{"compound": "Lu₂Cd₃Sn₃", "space_group": "Fmmm, #69", "method": "DFT-LDA", "density [g/cm3]": 9.93, "density of states at the Fermi level [per eV per atom]": 0.43}
{"compound": "K₂RhInH₆", "space_group": "Fm-3m, #225", "method": "a calculation of effective masses (r2SCAN on HSE06's structure, without spin-orbit coupling)", "effective hole mass mh* along the direction of smallest mass [m_0]": 0.12, "hole effective mass in the heaviest direction [m_0]": 0.12, "vertical energy spacing from the valence band edge to the next band below [eV]": 1.74, "smallest splitting between the lowest and next conduction bands near the conduction band minimum [eV]": 0.00, "smallest energy separation to the next band among states near the valence band maximum [eV]": 1.64, "energy separation between the CBM and the opposite-spin conduction band edge [eV]": 0.00}
{"compound": "Ba₃TbHg₃Tl", "space_group": "P4mm, #99", "method": "r2SCAN meta-GGA", "E_f [eV/atom]": -0.55}
{"compound": "SrCS₃", "space_group": "R3c, #161", "method": "r2SCAN+rVV10", "volume per atom [A^3/atom]": 22.1}
{"compound": "Bi₂ScGaO₆", "space_group": "R3, #146", "method": "HSE06 hybrid DFT", "high-frequency dielectric constant ε∞": 5.01, "frequency of the lowest Γ-point optical mode [cm^-1]": 73, "top of the phonon spectrum at Γ with the LO–TO correction applied [cm^-1]": 697}
{"compound": "caesium pentafluorotellurate(IV) (CsTeF₅)", "space_group": "P1, #1", "method": "r2SCAN meta-GGA", "net magnetization [μB/atom]": 0.00}
{"compound": "Li3(CN2)(OCN)", "space_group": "R3m", "method": "HSE06 hybrid DFT", "volume per atom [A^3/atom]": 11.8}
{"compound": "LiMnSe2", "space_group": "P4/mmm", "method": "r2SCAN meta-GGA", "maximum on-site magnetic moment [μ_B]": 4.13, "μ0M [T]": 0.63, "magnitude of the spin polarization at the Fermi level [%]": 95, "energy by which FM order is favored over the best competing order [meV per magnetic atom]": 47}
{"compound": "SnO", "space_group": "Pmc21", "method": "HSE06 hybrid DFT", "calculated minimum direct energy gap [eV]": 2.08, "experimental value": "SnO (P4/nmm): smallest direct gap = 2.27 eV"}
{"compound": "Hg₂BeSnS₄", "space_group": "I-42m, #121", "method": "r2SCAN meta-GGA", "E_f [eV/atom]": -0.40}
{"compound": "ScSiTe", "space_group": "P-3m1, #164", "method": "r2SCAN meta-GGA", "net magnetization [μB/atom]": 0.00}
{"compound": "AgBiTi₂O₆", "space_group": "Cm, #8", "system": "gap: HSE06, wavelength: 1550, thickness: 500", "method": "r2SCAN meta-GGA", "calculated EP at the smallest direct gap [eV]": 0.00}
{"compound": "NaSbBr2F4", "space_group": "P42/m", "method": "r2SCAN meta-GGA", "remark": "without LO-TO splitting", "top zone-centre optical mode [cm^-1]": 598}
{"compound": "tetraindium tritelluride (In₄Te₃)", "space_group": "I-43d, #220", "method": "a learned potential, Reuss's bound at 300 K, on a structure that the potential relaxed and DFT didn't", "Reuss bulk modulus at room temperature from a machine-learning interatomic potential [GPa]": 35.3}
{"compound": "ScRe₄Si₂", "space_group": "Cmmm, #65", "method": "r2SCAN meta-GGA", "volume per atom [A^3/atom]": 16.0}
{"compound": "Sr2Cu2HfS5", "space_group": "C2/m", "method": "r2SCAN meta-GGA", "density [g/cm3]": 5.16, "formation energy with respect to competing phases [meV/atom]": -25, "cohesive energy [eV/atom]": 4.89}
{"compound": "lithium cadmium vanadate (LiCdVO₄)", "space_group": "Pc, #7", "method": "at 0 K, r2SCAN", "largest linear electro-optic coefficient at constant strain [pm/V]": 2.14, "max. n³r^S [pm/V]": 13.2, "clamped n³r/ε in the optimal direction (ε parallel to the applied field) [pm/V]": 1.78}
{"compound": "Tl2Te3", "space_group": "Cc", "method": "r2SCAN+rVV10", "frequency of the lowest Γ-point optical mode [cm^-1]": 17, "top of the phonon spectrum at Γ with the LO–TO correction applied [cm^-1]": 153}
{"compound": "Ca3MgPd2Cd4", "space_group": "P4/mbm", "system": "wavelength: 633, thickness: 10", "method": "DFT (PBEsol)", "minimum plasma energy over polarizations [eV]": 3.50, "middle principal plasma frequency normalised by the highest": 0.81, "reflectance R at λ = 633 nm [%]": 68, "plasmonic FOM (−Re ε/Im ε) at 633 nm": 0.96, "L* value": 86, "red–green coordinate a*": -5}
{"compound": "gallium oxide bromide (GaOBr)", "space_group": "Pca2₁, #29", "method": "r2SCAN+rVV10", "density [g/cm3]": 4.35, "formation energy with respect to competing phases [meV/atom]": 5, "cohesive energy [eV/atom]": 4.05}
{"compound": "yttrium oxytelluride (Y₂O₂Te)", "space_group": "I4/mmm, #139", "method": "r2SCAN+rVV10", "remark": "or more", "maximum directional electron effective mass [m_0]": 50}
{"compound": "K2NaCoF6", "space_group": "Fm-3m", "method": "r2SCAN+rVV10", "E_f [eV/atom]": -2.83}
{"compound": "Ca₃MgNiN₃", "space_group": "Amm2, #38", "method": "the learned potential PET-OMATPES, at its own relaxed structure and not DFT's", "V0 (MLIP-relaxed structure) [A^3/atom]": 17.04, "E_f (MLIP energies, MLIP-relaxed geometries) [eV/atom]": -0.764, "formation energy with respect to competing phases, with relaxations and energies from the same ML interatomic potential [meV/atom]": 108}
{"compound": "Mg₂SnGeP₄", "space_group": "I-4, #82", "method": "DFT-LDA", "density [g/cm3]": 3.31}